DFT results

MACE-MPA-0 (machine-learned potential) predicts that HfNi6As in P4/mmm, No. 123 has a C44 of 88.36 GPa, a polycrystalline Poisson's ratio ν (Hill average) of 0.309, a polycrystalline longitudinal elastic wave velocity v_l of 5.218 km/s, an aggregate shear-wave velocity V_S of 2.741 km/s and a θ_D^el of 396.1 K.
HSE06 predicts that L12 TaIr3 in Pm-3m has a C44 of 293.6 GPa, a polycrystalline Poisson's ratio ν (Hill average) of 0.225, a polycrystalline longitudinal elastic wave velocity v_l of 5.683 km/s, an aggregate shear-wave velocity V_S of 3.386 km/s and a θ_D^el of 456.1 K.